formula	symmetry	theory	total magnetic moment per atom [μB per atom]
CrMn<sub>2</sub>Se<sub>3</sub>	No. 12	WC	0.15